RbLiMoO4 in Cc by r²SCAN+rVV10 => shear modulus G 14 GPa, Young's modulus E 36 GPa
Hf3BN2 in Immm by DFT-r2SCAN => shear modulus G 180.9 GPa, Young's modulus E 434 GPa